First-principles data

formula & symmetry & theory & result \\
\hline
V₃(PO₄)₂ & P-1, No. 2 & r2SCAN+U & energy above the convex hull 49 meV/atom; crystal density 3.81 g cm⁻³ \\
Au2CuIn & I-4m2 & r2SCAN meta-GGA & number of 5d electrons per gold atom in filled states 9.7; mean energy of the filled gold 5d states measured from the Fermi level -5.01 eV; number of 3d electrons per copper atom in filled states 9.8; mean energy of the filled copper 3d states measured from the Fermi level -2.66 eV; number of 5s electrons per indium atom in filled states 1.3; mean energy of the filled indium 5s states measured from the Fermi level -6.34 eV \\
Pt2Cu3Zn8 & C2/m & r2SCAN meta-GGA & optical reflectivity R at 450 nm 49 %; optical reflectivity R at 550 nm 61 %; optical reflectivity R at 633 nm 70 %; optical reflectivity R at 650 nm 71 % \\
ScPd5Te & P4/mmm & r2SCAN meta-GGA & V_zz(Sc) 0.25 ×10²¹ V/m²; EFG asymmetry (Sc) 0.00; magnitude of C_Q(Sc) 1.31 MHz; highest nuclear quadrupole resonance frequency of scandium 0.282 MHz; V_zz(Te) 10.4 ×10²¹ V/m²; EFG asymmetry (Te) 0.00 \\